At the r²SCAN level, Li2AgIn in Fm-3m shows a bulk modulus of 40 GPa.